When the reaction [C5H9O2]* + Ru(tmm)(CO)3 → [C5H9O2]Ru(tmm)(CO)2* + CO (Ru(tmm)(CO)3 = tricarbonyl(trimethylenemethane)ruthenium) at a full inhibitor layer of pivalic acid (bound by tBuCOOH → C5H9O2* + ½ H2; 3.4 per nm²) on bare (111) face of copper (supercell area 1.48 nm², p_gas = 10 Pa) is calculated with transition-state theory on rev-vdW-DF2//r²SCAN+rVV10 (remark: not checked against measurements; a higher saddle may lie on the way; an unconfirmed saddle; with estimated vibrations), the lg(r_net / s⁻¹) per site, competing pathways excluded, T = 150 °C is -31.5, the lg(r_net / s⁻¹) per site, competing pathways excluded, T = 250 °C is -25.6 and the lg(r_net / s⁻¹) per site, competing pathways excluded, T = 350 °C is -21.6.

We ran r2SCAN meta-GGA on substitutional Ru on the Ni sublattice at an anti-phase boundary on (110) in cubic nickel monoaluminide (NiAl) in Pm-3m, #221 (displacement vector 1/2[1-11], after lateral displacement from the ideal structure) and found that its Q_Bader(Ru), site nearest the fault plane is -2.94 e, its distance between ruthenium and its closest atom, for Ru on the site nearest the fault plane is 2.499 angstrom, its Bader charge of Ru far from the fault is -3.13 e, its dNN(Ru) far from the fault is 2.513 angstrom and its defect relaxation volume away from the fault, in the bulk-like region is 3.7 Å^3.

When gaseous GeCl3(OSiMe3) (name: trichloro(trimethylsiloxy)germane) is calculated with binary-encounter-Bethe (BEB) theory on Hartree-Fock orbitals with an ωB97M-V threshold (remark: not checked against measurements), the k_ion (Maxwellian electrons, kBT = 2 eV) is 3.2e-16 m³/s, the k_ion (Maxwellian electrons, kBT = 3 eV) is 3.3e-15 m³/s, the k_ion (Maxwellian electrons, kBT = 5 eV) is 2.6e-14 m³/s and the k_ion (Maxwellian electrons, kBT = 10 eV) is 1.5e-13 m³/s.

When a pair of neutral Sn and W atoms in vacuum (μ < 0 if W is δ−, lowest-energy electronic solution found) is calculated with scalar-relativistic r²SCAN, the dipole moment at R = 1.5 Å is 0.05 D, the dipole moment at R = 1.6 Å is 0.53 D, the dipole moment at R = 1.8 Å is 1.21 D, the dipole moment at R = 2 Å is 1.59 D, the dipole moment at R = 2.2 Å is 1.83 D and the dipole moment at R = 2.4 Å is 1.92 D.

When the etch step (*Si)GeCl3 + Cl(g) → *Si• + GeCl4(g) (Cl• breaking the last Ge-Si back bond, from the Ge side) on Si(111), with one H on each top Si atom (1.15 nm² cell) is calculated with r²SCAN+rVV10 (remark: not checked against measurements; without the halogen atom's spin-orbit coupling), the E_ads of the reactant prior to reaction (more negative = stronger binding) is -0.31 eV and the reaction energy from the separated reactants to the separated products is -0.94 eV.

When substitutional strontium on the silicon site (Sr_Si) in β-carborundum (charge state +2, 2 unpaired electrons, free-carrier scattering neglected, defect concentration 1 × 10²⁰ cm⁻³) is calculated with HSE06 (partly with r²SCAN force constants) + T-matrix and Boltzmann transport (remark: the same calculation in r2SCAN missed its lab check on dopants that give free carriers; leaves out scattering by the defect's spin or reorientation; from a small supercell, whose images affect the defect strongly), the mean rate of pure mass-difference scattering of phonons by defects at 2 THz is 0.35 ns⁻¹, the mean rate of pure mass-difference scattering of phonons by defects at 3 THz is 2.4 ns⁻¹, the mean rate of pure mass-difference scattering of phonons by defects at 4 THz is 13 ns⁻¹, the mean rate of pure mass-difference scattering of phonons by defects at 6 THz is 250 ns⁻¹, the mean rate of pure mass-difference scattering of phonons by defects at 8 THz is 100 ns⁻¹ and the mean rate of pure mass-difference scattering of phonons by defects at 12 THz is 55 ns⁻¹.

When a surface O atom (bonded to 2 Al, and to Ru of the adsorbate; accepting an H bond from O; 0.1 Å below the adsorbate-free surface's top heavy atom) beside the adsorbed product of the step O-H* + RuCp2 → O-Ru(C5H5)* + CpH on hydroxylated α-Al2O3(0001) surface with 15.3 bridging OH groups per nm² (surface coverage 0.73 nm⁻²) is calculated with r²SCAN on r²SCAN+rVV10 geometries (remark: the product may have lower forms), the atoms-in-molecules (AIM) charge on O in the ground state is -1.46 e and the Bader charge on O in the core-hole state, including the charge of the hole is -0.87 e.

When monoclinic ZrO2 (P21/c) with compensating vacancies on 1.56% of the O sites and 6.25 cat.% Y successively filling adjacent cation planes perpendicular to the b axis of the polar phase (fully relaxed Zr30Y2O63 supercell) is calculated with r²SCAN+rVV10, the pseudocubic short-axis length is 5.151 angstrom, the intermediate axis length of the pseudocubic unit cell is 5.240 angstrom and the maximum pseudocubic lattice parameter is 5.311 angstrom.

We ran r²SCAN+rVV10 on one K atom on a free-standing octahedral (1T) HfS2 monolayer missing one S atom from the upper face and a nearest S atom from the lower face (remark: not checked against measurements) and found that its through-sheet diffusion barrier from where the atom lands is 2.98 eV.

We ran HSE06 + Boltzmann transport with a constant mean free path on ThCr2Si2-type BaRu2As2 (DFT-r2SCAN optimised crystal structure) (remark: not checked against measurements) and found that its Δρ⊥/ρ0 (orbital, averaged over three axes, Bλ = 100 T·nm) is 0.43 %, its Δρ⊥/ρ0 (orbital, averaged over three axes, Bλ = 1000 T·nm) is 22 %, its ordinary (orbital) longitudinal magnetoresistance averaged over three axes at a field–mean-free-path product of 100 T nm is 0.14 % and its ordinary (orbital) longitudinal magnetoresistance averaged over three axes at a field–mean-free-path product of 1000 T nm is 4.3 %.

When beta-Ga2O3 (C2/m) containing 1.6×10²¹ tin atoms per cubic centimeter in place of 4.17% of its gallium atoms (neutral dopant in a periodic supercell, site coordinated by 6 O, undoped r2SCAN lattice parameters, Cs site symmetry, without SOC) is calculated with r2SCAN meta-GGA (remark: the same calculation in HSE06 missed its lab check), the calculated change in Eg with doping (host-like valence edge to host-like conduction edge) is -0.086 eV.

We ran B2GP-PLYP-D3(BJ)//ωB97X-D3(BJ) on the dissociative attachment process e + IrOBr4 → Br⁻ + IrOBr3 in the gas phase (remark: not checked against measurements) and found that its 0 K thermochemical limit for the reaction is -2.38 eV.

When the etch step (*NH)2(*O)SiF + HF(g) → (*NH)(*O)SiF2···*NH2 (HF adding across the Si-N back bond; NH in place of two of the site's O neighbours) on SiO2(101) (α-cristobalite) with a surface hydroxyl density of 4.9 nm⁻² in the form of single silanols (1.63 nm² slab cell) is calculated with r²SCAN+rVV10 (remark: not checked against measurements), the E_ads of the reactant prior to reaction (more negative = stronger binding) is -0.61 eV, the E(product) − E(separated reactants) is -0.42 eV and the reaction energy relative to the separated reactants, at the most favorable site found is -0.62 eV.

We ran r2SCAN meta-GGA on an O atom (bonded to 3 In and 1 Zn; 3.97 Å from the defect) at interstitial H (charge -1; as a hydroxyl; nearest metals Zn at 2.3 Å, In at 2.5 Å, In at 2.6 Å, In at 2.6 Å and In at 2.8 Å) in amorphous In-Ga-Zn-O (In:Ga:Zn = 4:1:1) (remark: not checked against measurements; a learned potential made the glass; it may ionize in a larger cell; metals trap two of the electrons, and in HSE06 such forms are almost never as stable as charge +1; without the cell's charged background, about 0.2 eV higher per unit of positive charge; with the core hole its sign may differ) and found that its O 1s binding energy shift without final-state effects, relative to the O average in the defect-free film is -0.09 eV and its initial-state O 1s core-level binding energy shift relative to the same atom in the defect-free structure is 0.08 eV.

We ran LAK on r²SCAN geometries on Ge (Fd-3m) with Al on 1.56% of the Ge sites (6.8×10²⁰ cm⁻³) (periodic array of neutral dopants, at the undoped r2SCAN lattice, no spin-orbit coupling, conduction band edge taken at L) (remark: not checked against measurements) and found that its ΔEV on doping (host-core aligned) is 0.078 eV, its spectral weight retained by the valence band edge is 98 %, its Al-projected weight of the valence-band edge is 1.4 %, its shift of the conduction band minimum on doping, referenced to the host atomic cores is 0.061 eV, its spectral weight retained by the conduction band edge is 96 % and its Al character of the CBM is 0.4 %.

We ran HSE06//r²SCAN+rVV10 on the reaction O(surface) + 2 HF(g) → 2 F(surface) + H2O(g) on rearranged F-containing amorphous HfO2 after replacement of 5.0 O/nm² with 2 F each (1.20 nm² slab cell) (remark: not checked against measurements; a rebuilt layer, which a real surface needn't reach; one patch of a glass that a learned potential made) and found that its mean reaction energy between zero coverage and this coverage is -1.30 eV and its mean energy of reaction for raising the coverage from 3.3 per nm² to this value is -1.10 eV.

When the gas-phase reaction RuI2 → RuI + I is calculated with ωB97M-V//PBE0-D3(BJ) (remark: not checked against measurements; unsure, as CCSD(T) disagrees; spin-orbit coupling is treated only roughly), the reaction enthalpy for bond cleavage at 298 K is 235.9 kJ mol⁻¹, the ΔGr at 298 K and 1 bar is 199 kJ mol⁻¹, the ΔGr at 500 K and 1 bar is 172 kJ mol⁻¹ and the ΔGr at 700 K and 1 bar is 146 kJ mol⁻¹.

We ran DFT-LDA on O-deficient perovskite CaTiO3 with 1 O-site vacancy and 2 O-site N per 8 f.u. (zero-stress geometry in P1, lowest-energy atomic arrangement found, axes chosen so that apc ≤ bpc ≤ cpc) (remark: the same calculation in PBEsol on the r2SCAN+rVV10 structure missed its lab check) and found that its ε∞ along a is 6.52, its clamped-ion permittivity along the b axis is 6.23 and its c-axis electronic dielectric constant is 6.27.

We ran transition-state theory on r²SCAN+rVV10 on the reaction Si-OH + NH3 → Si-NH2 + H2O of one molecule with one Si-OH bond in amorphous SiO2 with one OH group to six Si (modelled as Si36O75H6) (at one 1.61 Å bond picked as typical, with the attacked Si bonded to 4 O, and the leaving O to 1 H and 1 Si at an angle of 125° to the bond) (remark: not checked against measurements; the glass is a bond-switching model; no tunnelling or back reaction) and found that its log10 prefactor (s⁻¹, incl. ZPE term, 25 °C) is 15.7, its base-10 logarithm of the unimolecular rate constant in s⁻¹ for reaction of the pre-reactive complex at 400 °C is 3.9, its log10(r/s⁻¹) for the per-bond rate r at 400 °C and an equilibrium gas pressure of 1 bar is -3.9, its log10 prefactor (s⁻¹, incl. ZPE term, 400 °C) is 14.4, its base-10 logarithm of the unimolecular rate constant in s⁻¹ for reaction of the pre-reactive complex at 900 °C is 8.0 and its log10(r/s⁻¹) for the per-bond rate r at 900 °C and an equilibrium gas pressure of 1 bar is 0.2.

We ran PBE0-D3(BJ) on gaseous MoOCl4 (at 10 Pa with 100 Pa N2 as the bath gas) (remark: not checked against measurements) and found that its base-10 logarithm of the equilibrium fraction of formula units that are monomeric at 100 °C is 0.0, its base-10 logarithm of the equilibrium fraction of formula units that are monomeric at 200 °C is 0.0, its base-10 logarithm of the equilibrium fraction of formula units that are monomeric at 300 °C is 0.0 and its base-10 logarithm of the equilibrium fraction of formula units that are monomeric at 400 °C is 0.0.

We ran ωB97M-V/SMD//B3LYP-D4 with 12 explicit outer waters on the complexation reaction [Ag(H2O)4]⁺ + C3H2O4²⁻ → [Ag(C3H2O4)(H2O)]⁻ + 3 H2O in water (ligand, in any protonation state: malonate) (remark: this method missed its lab check; the method's mean absolute error on like measurements is 1.8 log units) and found that its log10 K_assoc at T = 25 °C is -0.1 and its ΔG°_rxn(25 °C) is 0.7 kJ mol⁻¹.

We ran HSE06+rVV10 on r²SCAN+rVV10 geometries on one Sr atom on a perfect hexagonal SiO2 bilayer sheet without a substrate (remark: the same calculation in r2SCAN+rVV10 missed its lab check) and found that its binding strength at the deepest site, measured from the isolated atom (positive if bound) is 0.11 eV and its energy at the top of the pass-through barrier, relative to the atom far from the sheet is 1.64 eV.

When a Ga atom (bonded to 3 C, and to O of the surface) of intact adsorbed GaMe3 on Ru(0001)-p(2×2)-O (θ = 1/4, hcp sites) (surface coverage 0.99 nm⁻²) is calculated with r²SCAN+rVV10 (remark: at best metastable, as a reacted form is lower), the shortest Ga–C bond length is 1.97 angstrom, the distance from Ga to its farthest bonded C neighbor is 2.03 angstrom, the Ga–O bond length to the surface is 2.12 angstrom and the vertical distance above the highest heavy atom of the adsorbate-free surface is 2.1 angstrom.

We ran rev-vdW-DF2 on Zn in place of one W atom 4.6 Å below the W(100) surface (remark: this method missed its lab check on pure metals) and found that its substitution energy E_sub (Zn on the W site, elemental solid reference states) is 1.43 eV.

We ran DD-PBE0 on O interstitial in amorphous In-Ga-Zn-O (In:Ga:Zn = 5:1:3) (site forming a peroxide in charge state 0, one O bonded to Zn (2.03 Å) and two In (2.18 and 2.65 Å), the other to two In (2.10 and 2.16 Å)) (remark: a learned potential made the glass; not checked against measurements, and a related check on crystals missed; a single hole may be bound too weakly; one site in one model) and found that its acceptor level (−/0) below Ec is 0.75 eV, its double acceptor level (2−/−) below Ec is 1.20 eV, its acceptor level (−/0) above Ev is 2.25 eV and its double acceptor level (2−/−) above Ev is 1.80 eV.

When an O vacancy near the interface of amorphous Al2O3 on amorphous In3GaZn2O8 (1.4 Å into the amorphous Al2O3 from interface 2, total charge 0, reaction: the O vacancy + H2 → 2 H on its cations) is calculated with HISS (remark: one path at one site in one model; the reactants have a lower arrangement; not checked against measurements), the Ea,fwd is 0.88 eV and the EFS − EIS is -1.64 eV.

When Hf0.5Zr0.5O2 (polar orthorhombic Pca2₁) doped with Sc on 6.25% of the cation sublattice and charge-balanced by vacancies on 1.56% of O sites ((111) epitaxial film, biaxial strain of +3%, alloy modelled by one Hf15Zr15Sc2O63 SQS, spatially uniform switching by oxygen transit through the metal planes, via Pbcm) is calculated with DFT (PBEsol) (remark: not checked against measurements), the energy barrier for polarization reversal is 166.1 meV per formula unit, the ΔE between final and initial polarization states, E_final − E_initial, with dopants kept on their original sites is -6.4 meV per formula unit and the half of the polarisation reversal 2P_s along the c-axis is 73.8 μC/cm2.

When substitutional antimony on the arsenic site (Sb_As) in cubic ordered In0.75Al0.25As in P-43m, #215 (ordered alloy, chemical potentials referenced to the elemental phases) is calculated with HSE06 hybrid DFT (remark: not checked against measurements), the defect formation energy at mid-gap is 0.58 eV, the stable charge state q at midgap EF is 0.00 e and the formation energy E_f of the defect with charge 0 for a Fermi level at the top of the valence band is 0.58 eV.

When Ru2Si in Pnma (0.2 at.% excess Ru) is calculated with PBEsol + transition-state theory with r²SCAN vibrations (remark: the same calculation in r2SCAN missed its lab check on diffusion in compounds; a lower path may exist), the Ea of the net-transport (non-tracer) diffusivity of Ru along a at 300 °C is 3.95 eV, the base-10 logarithm of the net-transport diffusion coefficient of ruthenium along [100], as distinct from its tracer value, in cm²/s at 100 °C is -53.3, the base-10 logarithm of the net-transport diffusion coefficient of ruthenium along [100], as distinct from its tracer value, in cm²/s at 300 °C is -34.6 and the base-10 logarithm of the net-transport diffusion coefficient of ruthenium along [100], as distinct from its tracer value, in cm²/s at 400 °C is -29.5.

We ran ωB97M-V//ωB97X-D3(BJ) on the gas-phase proton-transfer reaction TiF4 + H2O2 → Ti(OOH)F3 + HF (remark: this method missed its lab check on activation energies) and found that its ΔH‡(298 K) relative to separated reactants on the singlet surface is 23.9 kJ mol⁻¹.

When polar orthorhombic (Pca21) HfO2 with Sn on 18.8% of the cation sites (stress-free, one quasi-random Hf26Sn6O64 cell) is calculated with HSE06 on r²SCAN+rVV10 geometries (remark: not checked against measurements), the calculated bandgap energy (counting any defect levels) is 5.14 eV.

We ran B2GP-PLYP-D3(BJ)//ωB97X-D3(BJ) on the gas-phase dissociative electron attachment e⁻ + InMe(OEt) → In(OEt) + CH3⁻ (remark: not checked against measurements) and found that its 0 K thermochemical limit for the reaction is 0.58 eV.